| formula | symmetry | functional | result |
|---|---|---|---|
| Ce5Mn2B6 | No. 166 | DFT (r2SCAN) | quadrupole coupling size (B) 0.495 MHz; highest NQR line (B) 0.248 MHz |
| Mg3(BO3)2 | No. 167 | DFT (r2SCAN) | quadrupole coupling size (B) 2.76 MHz; highest NQR line (B) 1.38 MHz; field gradient Vzz (O) 4.37 ×10²¹ V/m²; field gradient's asymmetry (O) 1; quadrupole coupling size (O) 2.71 MHz; highest NQR line (O) 0.716 MHz |
| Ta2Nb2Ru | No. 139 | DFT (r2SCAN) | quadrupole coupling size (Ru) 92.4 MHz; highest NQR line (Ru) 27.7 MHz |
| CsLiRe2O8 | No. 164 | DFT (r2SCAN) | quadrupole coupling size (Li) 0.011 MHz; highest NQR line (Li) 0.005 MHz; field gradient Vzz (Re) 7.44 ×10²¹ V/m²; field gradient's asymmetry (Re) 0.00; quadrupole coupling size (Re) 349 MHz; highest NQR line (Re) 105 MHz |
| Sr2CaMoO6 | No. 59 | DFT (r2SCAN) | quadrupole coupling size (Ca) 1.25 MHz; highest NQR line (Ca) 0.245 MHz; field gradient Vzz (Mo) 2.53 ×10²¹ V/m²; field gradient's asymmetry (Mo) 0.20; quadrupole coupling size (Mo) 1.35 MHz; highest NQR line (Mo) 0.401 MHz |
| Zr2Pd9Ga | No. 123 | DFT (r2SCAN) | quadrupole coupling size (Ga) 0.358 MHz; highest NQR line (Ga) 0.179 MHz |
| LaMgPt | No. 189 | DFT (r2SCAN) | quadrupole coupling size (Mg) 4.14 MHz; highest NQR line (Mg) 1.23 MHz |
| Mg3(BO3)(OH)3 | No. 176 | DFT (r2SCAN) | quadrupole coupling size (H) 0.315 MHz; highest NQR line (H) 0.236 MHz; field gradient Vzz (B) 2.83 ×10²¹ V/m²; field gradient's asymmetry (B) 0.00; quadrupole coupling size (B) 2.78 MHz; highest NQR line (B) 1.39 MHz |